Simulation summary

vdW-DF-cx run on β-NaBH4 (#137) (remark: in the model cell's axes, which needn't be the real crystal's) finished: elastic stiffness constant C11 = 41.2 GPa, elastic stiffness constant C12 = 8.0 GPa, elastic stiffness constant C13 = 9.9 GPa, elastic stiffness constant C33 = 44.8 GPa, elastic stiffness constant C44 = 9.1 GPa, elastic stiffness constant C66 = 9.7 GPa